- Y on InP(110): r2SCAN with HSE06 band edges (remark: this method failed a lab check: a barrier's change between two contacts on one III–V crystal; this method failed a lab check: a barrier's change between two nitrides or other such compounds on Si or Ge) n-type Schottky barrier -0.18 eV, p-type Schottky barrier 1.52 eV